Simulation summary

compound & system & functional & remark & result \\
\hline
oxygen vacancy (V_O) in the vicinity of the Al$_2$SiO$_5$/GaN(0001) interface & 2.6 Å from the Ga-face GaN (0001) interface (interface 1) into the amorphous Al$_2$SiO$_5$, bonded to 2 Si & HISS & one site in one model; a nearby site is lower; a lower state of another sort isn't counted; includes a wider rearrangement of the stack; not converged with the cell's size; a lower structure may be missing; the same calculation in HSE06 missed its lab check & transition level above valence band of GaN (+2/0) 2.82 eV \\
Ge on Ga's site with added H near the interface of Si3N4 on the polar faces of GaN & 3.2 Å into the GaN from interface 1, the Ga face, (0001), of GaN against Si3N4 & r2SCAN & one site in one model; a metastable level in HSE06; the passivant doesn't stay bonded at the defect; its depth differs with its charge; the same calculation in HSE06 missed its lab check & transition level above valence band of GaN (+2/+1) 1.91 eV; transition level above valence band of GaN (+1/0) 1.94 eV \\